Computed values

HSE06 on r²SCAN geometries gives Sb on N's site at the I2 stacking fault on (0001) in AlN (P63mc) (charge 0) (remark: not checked against measurements) a segregation energy at the site closest to the fault plane (negative = bound) of -0.445 eV. PBEsol on rescaled r²SCAN geometries (VASP) predicts that gallium on an indium site at a coherent twin boundary (CTB) on (111) in InP (indium(III) phosphide) (F-43m) (twinned by rotation, not reflection, net charge 0) (remark: not checked against measurements) has a segregation energy at the site closest to the fault plane (negative = bound) of 0.016 eV and a minimum segregation energy among sites near the fault, negative if attractive of 0.000 eV. PBEsol on r²SCAN geometries predicts that Tl_In at the (110) APB in InAs (indium(III) arsenide) (F-43m) (laterally displaced from the ideal structure, net charge 0 e (e > 0)) (remark: not checked against measurements) has a segregation energy at the site closest to the fault plane (negative = bound) of -0.206 eV. r²SCAN (VASP) predicts that silicon on an arsenic site at a coherent twin boundary (CTB) on (111) in BAs (boron arsenide) (F-43m) (twinned by rotation, not reflection, net charge -1) (remark: not checked against measurements; uncertain by about 0.005 eV from the potential step across the fault) has a dopant segregation energy at the site closest to the fault plane, taken from the side of the polar fault with the lower dopant energy, negative values meaning segregation is favored of 0.013 eV and a dopant segregation energy at the most favorable site near the fault, taken from the side of the polar fault with the lower dopant energy, negative values meaning segregation is favored of -0.006 eV. r²SCAN+rVV10 on rescaled rev-vdW-DF2 geometries predicts that substitutional In at the Si site 0.6 Å below the Co/Si-terminated CoSi(100) surface (In moves off-site on relaxation) (remark: the same calculation in rev-vdW-DF2 missed its lab check on pure metals; the slab may have a lower magnetic state) has a segregation energy relative to the equivalent site 4.4 Å below the surface (negative if this site is favored) of -1.58 eV. rev-vdW-DF2 predicts that Ti(0001) with one top-layer Ti atom replaced by Mg (remark: this method missed its lab check on pure metals; magnetic, but relaxed without spin; run without spin, though it may be magnetic; reference state: magnetic, but relaxed without spin) has a segregation energy relative to the equivalent site 4.5 Å below the surface (negative if this site is favored) of -0.88 eV. r2SCAN predicts that Ir on Ru's site at the I1 stacking fault on (0001) in Ru (P63/mmc) (remark: not checked against measurements) has a segregation energy at the site closest to the fault plane (negative = bound) of -0.085 eV. RPBE on rescaled rev-vdW-DF2 geometries predicts that F_Ti defect at a depth of 2.8 Å in Si/Ti-terminated C54-TiSi2(131) (lattice parameters a < b < c, F moves off the lattice site on relaxation) (remark: the same calculation in rev-vdW-DF2 missed its lab check on pure metals; a host atom moved far off its site; reference state: a host atom moved far off its site) has a segregation energy relative to the equivalent site 4.6 Å below the surface (negative if this site is favored) of -0.25 eV. RPBE on rescaled rev-vdW-DF2 geometries gives the C_W defect 3.1 Å beneath the Si-terminated surface of tetragonal WSi2(112) (C moves off-site on relaxation) (remark: the same calculation in rev-vdW-DF2 missed its lab check on pure metals; a host atom moved far off its site; metastable, as a structure with a displaced host atom lies lower; reference state: metastable, as a structure with a displaced host atom lies lower) a segregation energy relative to the equivalent site 5.1 Å below the surface (negative if this site is favored) of -0.90 eV. r²SCAN (VASP) gives Mg_Sc at the (111) APB in Al3Sc (scandium trialuminide) (Pm-3m) (R = 1/2[1-10]) (remark: not checked against measurements; the reference site may not be converged) a segregation energy at the site closest to the fault plane (negative = bound) of -0.501 eV and a change in the fault energy per 1% of sites (of the Sc sites, estimated for a dilute random solution) of -7.3 mJ/m². PBEsol on rescaled r²SCAN geometries (VASP) gives tin replacing aluminum at the intrinsic stacking fault on the (111) plane in AlP (aluminium phosphide) (F-43m) (net charge +1 e) (remark: not checked against measurements; uncertain by about 0.005 eV from the potential step across the fault) a dopant segregation energy at the site closest to the fault plane, taken from the side of the polar fault with the lower dopant energy, negative values meaning segregation is favored of 0.042 eV and a dopant segregation energy at the most favorable site near the fault, taken from the side of the polar fault with the lower dopant energy, negative values meaning segregation is favored of 0.023 eV. HSE06 on r²SCAN geometries gives silicon on a carbon site at a coherent twin boundary (CTB) on (111) in C (carbon) (Fd-3m) (net charge 0 e) (remark: not checked against measurements) a segregation energy at the site closest to the fault plane (negative = bound) of -0.206 eV. r²SCAN (VASP) predicts that iridium replacing gold at the intrinsic stacking fault on the (111) plane in Au (gold) (Fm-3m) (remark: not checked against measurements) has a segregation energy at the site closest to the fault plane (negative = bound) of 0.099 eV and a minimum segregation energy among sites near the fault, negative if attractive of 0.008 eV. HSE06 on r²SCAN geometries (VASP) gives Bi on Si's site at the I3 (T2) stacking fault on (0001) in Si (P63/mmc) (charge +1) (remark: not checked against measurements) a segregation energy at the site closest to the fault plane (negative = bound) of -0.013 eV. RPBE on rescaled rev-vdW-DF2 geometries gives Cl occupying a single Si vacancy 3.1 Å below the δ-Ni2Si(100) surface with Ni termination (c > a > b cell setting) (remark: the same calculation in rev-vdW-DF2 missed its lab check on pure metals; reference state: metastable, as a structure with a displaced host atom lies lower) a segregation energy relative to the equivalent site 3.5 Å below the surface (negative if this site is favored) of 0.19 eV. PBEsol on r²SCAN geometries predicts that indium replacing gallium at the intrinsic stacking fault on the (111) plane in GaN (gallium(III) nitride) (F-43m) (net charge 0 e) (remark: not checked against measurements) has a segregation energy at the site closest to the fault plane (negative = bound) of -0.008 eV and a minimum segregation energy among sites near the fault, negative if attractive of -0.008 eV.